Simulation summary

SiF3N(CH3)2 adsorbed on Si-terminated CoSi2(111)
functional: rev-vdW-DF2
zero-point energy change on adsorption: 0.02 eV
net Bader charge on the adsorbate: 0.01 e
work function change on adsorption (one adsorbate per 1.12 nm²): -0.58 eV
highest harmonic wavenumber of the adsorbate: 3026 cm-1

SiO adsorbed on Mo(321)
functional: rev-vdW-DF2
zero-point energy change on adsorption: 0.04 eV
net Bader charge on the adsorbate: -0.89 e
work function change on adsorption (one adsorbate per 1.11 nm²): 0.13 eV
highest harmonic wavenumber of the adsorbate: 643 cm-1

Ni-terminated δ-Ni2Si(100) (axes b < a < c) with adsorbed cyclo[CH(CH2CH3)CH2CH2CH2CH2]
functional: rev-vdW-DF2
zero-point energy change on adsorption: -0.06 eV
net Bader charge on the adsorbate: 0.02 e
work function change on adsorption (one adsorbate per 1.05 nm²): -0.74 eV
highest harmonic wavenumber of the adsorbate: 3021 cm-1

Al(dmap)(CH3)2 adsorbed on Cu(111), dmap: 1-dimethylamino-2-propoxide
functional: rev-vdW-DF2
zero-point energy change on adsorption: 0 eV
net Bader charge on the adsorbate: 0.00 e
work function change on adsorption (one adsorbate per 1.41 nm²): -1.33 eV
highest harmonic wavenumber of the adsorbate: 3042 cm-1

AlF adsorbed on Ru(0001)
functional: rev-vdW-DF2
zero-point energy change on adsorption: 0.04 eV
net Bader charge on the adsorbate: 0.93 e
work function change on adsorption (one adsorbate per 1.02 nm²): 0.45 eV
highest harmonic wavenumber of the adsorbate: 828 cm-1

IrO2 adsorbed on the Ir (111) facet
functional: rev-vdW-DF2
zero-point energy change on adsorption: 0.04 eV
net Bader charge on the adsorbate: -0.38 e
work function change on adsorption (one adsorbate per 1.03 nm²): 0.24 eV
highest harmonic wavenumber of the adsorbate: 911 cm-1

Al(N(CH3)2)F2 adsorbed at the Al/Co-terminated (110) face of CoAl
functional: rev-vdW-DF2
zero-point energy change on adsorption: 0.02 eV
net Bader charge on the adsorbate: -0.35 e
work function change on adsorption (one adsorbate per 0.91 nm²): 0.03 eV
highest harmonic wavenumber of the adsorbate: 3007 cm-1

TiI4 on the silicon-terminated (021) surface of C49-phase TiSi2 (lattice parameters a < c < b)
functional: rev-vdW-DF2
remark: the surface itself rearranges
zero-point energy change on adsorption: 0.01 eV
net Bader charge on the adsorbate: -0.54 e
work function change on adsorption (one adsorbate per 1.36 nm²): 0.01 eV
highest harmonic wavenumber of the adsorbate: 243 cm-1